{"compound": "amorphous multicomponent oxide with In, Ga and Zn cations in a mole ratio of 1:3:6", "system": "O atom (bonded to 1 Ga and 3 Zn at 1.90 to 2.09 Å), pristine, quenched model 3", "method": "r²SCAN with semicore states", "remark": "such values missed their lab check; a learned potential made the glass", "quadrupole coupling C_Q of ¹⁷O [MHz]": 3.13}
{"compound": "organosilica glass (SiCOH) with Si:CH3 = 3:1 (model composition Si30C10O55H30)", "system": "one HF molecule, at the bottleneck of one simulation cell, in a ring of 10 Si and 10 O, centered 2.62 Å from the nearest atom of the unperturbed glass, shortest contact H–H 2.14 Å", "method": "r²SCAN+rVV10", "remark": "not checked against measurements; the glass is a bond-switching model", "barrier to permeation (highest point of the easiest path through the glass, relative to the free gas) [eV]": -0.25, "barrier to diffusion (highest point of the easiest path through the glass, relative to the lowest site) [eV]": 0.32, "zero-point correction to the barrier to permeation [eV]": 0.04}
{"compound": "pristine W(100)", "system": "one impact of a neutral 15 eV He atom, target at 0 K, bombarded at normal incidence, line of incidence 1.16 and 1.63 Å from two W atoms in the top surface plane, depth zero at the highest host atom, negative on the vacuum side", "method": "r²SCAN molecular dynamics", "remark": "one trajectory, not a mean", "depth of the projectile (at 18.7 fs) [Å]": 0.37, "depth of the projectile (at 23.7 fs) [Å]": 0.65, "depth of the projectile (at 26.7 fs) [Å]": 0.57, "depth of the projectile (at 30.2 fs) [Å]": 0.64, "depth of the projectile (at 43 fs) [Å]": -0.49, "depth of the projectile (at 52.6 fs) [Å]": -2.23}
{"compound": "cubic Ir", "space_group": "Fm-3m, cubic", "system": "cleavage fracture on (311) planes, cleaved between atomic layers spaced 1.16 Å apart", "method": "DFT-r2SCAN", "rigid separation energy (at a rigid opening of 0.15 Å) [J/m²]": 0.210, "rigid separation energy (at a rigid opening of 0.3 Å) [J/m²]": 0.695, "rigid separation energy (at a rigid opening of 0.45 Å) [J/m²]": 1.293, "rigid separation energy (at a rigid opening of 0.5 Å) [J/m²]": 1.501, "rigid separation energy (at a rigid opening of 0.6 Å) [J/m²]": 1.914, "rigid separation energy (at a rigid opening of 0.8 Å) [J/m²]": 2.706}